Calculations on the (010) surface of Cd3Se2Te in Imm2 (13.2 Å film) with HISS yield an E_vac − E_VBM of 6.13 eV.